| compound | space group | functional | highest mode slope [cm-1/GPa] | highest mode Gruneisen parameter | least Gruneisen parameter of modes from 50 cm-1 | bulk modulus [GPa] |
|---|---|---|---|---|---|---|
| B2 ZrRu | Pm-3m, cubic | r2SCAN | 2.2 | 2.23 | 2.23 | 191 |
| Ta3Al2C | P4132 | r2SCAN | 5.1 | 1.58 | 1.3 | 219 |